DFT results

Formula, Symmetry, System, Functional, Volume [Å³ per atom]
Ni₃Ag₃GaBi, #25, P = 10 GPa, DFT (PBE), 15.0
Ga₂AlN₃, #44, +2% strain applied along the [010] axis, DFT (PBEsol), 11.2